Computed values

LAK on r2SCAN geometries predicts that an O atom (bonded to 3 In at 2.02 to 2.09 Å) in amorphous 10:1:1 indium-gallium-zinc oxide (sample 4, generated by quenching, no defect introduced) (remark: such values missed their lab check; a learned potential made the glass) has a C_Q(¹⁷O) of 4.48 MHz.
PBEsol + Landauer transport gives the asymmetric 40.5° grain boundary (5 -14 3)/(-5 -13 6) (Σ23) in fcc Al (remark: the same calculation in r2SCAN missed its lab check) an area-normalized resistance of 0.353 fΩ m², an electron reflection coefficient R (mean), (5 1̄4 3) side incidence of 35.1 %, an electron reflection coefficient R (mean), (5̄ 1̄3 6) side incidence of 34.6 % and a Landauer–Büttiker conductance per unit area of 0.9871 ×10¹⁵ S/m².
HSE06 on r2SCAN+rVV10 geometries gives La in place of Hf paired with a vacancy of O at the 180° domain wall on (010) in polar orthorhombic (Pca21) HfO2 (with the tetragonal pattern reversed and the polar layers in register, which is locally Pbca, charge +1, defect at (0, 0, 0) and (0.25, -0.25, -0.25) of the non-polar parent's cell, 3-fold O site, one defect per 53 Å² of wall) (remark: not checked against measurements; the defect's form is only metastable; uncorrected for its images' field, which can attract the wall; the defect changes its form as the wall passes) an absolute energy difference between the two domains of 0.359 eV.
LDA + Kubo-Greenwood on PBEsol geometries predicts that vacancies created by randomly removing W atoms in hexagonal WC (P6̄m2) (W-site fraction 24%, overall site fraction 11.8/100, no phonons, direction-averaged) (remark: not checked against measurements; some light atoms bonded to each other; not fully relaxed) has a residual (zero-temperature) resistivity of 272 μΩ-cm and a residual resistivity per unit defect concentration of 23 μΩ cm per % of sites.
r2SCAN-D4//ωB97X-D3(BJ) gives the gas-phase ion-pair formation e⁻ + TaCl5(NCMe) → TaCl5⁻ + MeCN⁺ + e⁻ (NCMe: acetonitrile) (remark: not checked against measurements) a thermodynamic energy threshold E_thr at 0 K of 10.18 eV.
optB88-vdW//rev-vdW-DF2 gives W(CH₃)₆* → W(CH₂)(CH₃)₅* + H* on the Si-terminated tetragonal WSi₂(112) surface (remark: the same calculation in rev-vdW-DF2 missed its lab check; only an estimate, as no saddle converged) a barrier height from the adsorbed reactant to the transition state of 0.73 eV and a transition-state energy referenced to the vapour-phase reactant of 0.00 eV.
optB88-vdW//rev-vdW-DF2 gives the reaction CO2* → CO* + O* on Ir(111) precovered with 3.9 CH per nm² (1.03 nm² cell) (remark: not checked against measurements) an energy of reaction with all species adsorbed separately of -0.27 eV.
ωB97M-V//ωB97X-D3(BJ) predicts that the gas-phase dissociative ionization e⁻ + Ir(MeCp)(C4H6) → Ir(C4H6)⁺ + MeCp + 2 e⁻ (ligand: butadiene) (remark: not checked against measurements) has a thermodynamic energy threshold E_thr at 0 K of 11.74 eV.
optB88-vdW//PBE0-D3(BJ) gives the gas-phase reaction Al(C2H5)Cl2 → Al(C2H5)Cl + Cl (remark: not checked against measurements) a molar enthalpy of reaction at 298 K of 473.2 kJ mol⁻¹.
optB88-vdW//rev-vdW-DF2 gives the reaction Mo(N(CH3)2)3* → Mo(N(CH3)2)2* + N(CH3)2* on Mo(111) (remark: this method puts whole depositions too far uphill) an energy of reaction with all species adsorbed separately of -0.45 eV.
PBEsol ΔSCF on r2SCAN+rVV10 geometries gives a C atom (bonded to 3 H and Si; one of 3 alike) of intact adsorbed SiMe3(NMe2) on amorphous Al₂O₃ with 7.2 F atoms/nm² (surface coverage 0.90 nm⁻²) (remark: not checked against measurements; one small patch, and a learned potential made the glass; the surface is metastable, as it has a lower form; a bond of the surface opens) a C 1s BE shift referenced to C attached to 3 H and one Si in TMSDMA vapor of 0.88 eV.
PBEsol on HSE06 geometries gives copper substituting for titanium in rutile (TiO₂) (charge +2, spin 5/2, about C1 symmetry, nucleus: Cu with 6 O at 1.95 to 1.97 Å, part of the defect and with the most spin) (remark: transition-metal guests' couplings missed their lab check; a lower, rearranged state exists; not a gapped ground state in this method; the orbital term is left out, and may be large) a dipolar ⁶³Cu hyperfine coupling A_dip (A∥ = A_iso + 2A_dip) of -6.38 MHz.